Within r2SCAN+rVV10, SrSiO₃(11-1) [C2/c] covered by NaLuS₂(10-11) [R-3m] is found to have a work of separation W_sep of 0.71 J/m2, a shortest distance across the interface of 2.11 Å and a dipole-induced potential shift at the interface of 0.13 eV.

Within r2SCAN+rVV10 with HSE06 band edges, the YSb(100) [Fm-3m]/HfZrO₄(110) [P-1] [baddeleyite (110)] interface (remark: this method failed a lab check: a barrier's change between two metals on one substrate) is found to have an electron injection barrier of 1.13 eV and a hole injection barrier of 4.24 eV.

monolayer ZrNCl on Co(0001) was studied in r2SCAN+rVV10 with HSE06 band edges (remark: this method failed a lab check: a barrier's change between two contacts, against spectra), where its electron injection barrier equals 0.279 eV and its hole injection barrier equals 2.602 eV.

Within r²SCAN, Pb/BeTe(110) is found to have an interfacial energy γ of 0.22 J/m2.

Within r2SCAN+rVV10, TiN(001) on Al-ended Ti3AlC2(0001) (312 MAX structure) is found to have a work of separation W_sep of 1.52 J/m2, a work of adhesion (capped at twice the metal surface energy) of 1.52 J/m2, a θc of 98 degrees and a vertical distance across the interface of 2.17 Å.

Within r2SCAN+rVV10 with HSE06 band edges, the Hf₅Te₄(100) [I4/m]/HfSe₃(001) [P2₁/m] interface (remark: this method failed a lab check: a barrier's change between two metals on one substrate) is found to have an electron injection barrier of 0.26 eV and a hole injection barrier of 0.57 eV.

R-3c Ga2O3(0001) on Fm-3m Li2O(111) was studied in r2SCAN+rVV10 with HSE06 band edges, where its VBO (Ga₂O₃ − Li₂O) equals -0.01 eV and its CBO (Ga₂O₃ − Li₂O) equals -2.05 eV.

HgCdTe₂(001) [P-4m2] [zincblende (100)] on a Ca₄P₂O(001) [I4/mmm] substrate was studied in r2SCAN+rVV10 with HSE06 band edges, where its VBO (HgCdTe₂ − Ca₄P₂O) equals 0.49 eV and its CBO (HgCdTe₂ − Ca₄P₂O) equals -1.12 eV.